Co1 Mo3 Zr2 (P63/mmc) by PBE → net magnetic moment μ 0.0 μB/atom
RuSb4 (P21/c) by HSE06 → calculated energy gap 0.0 eV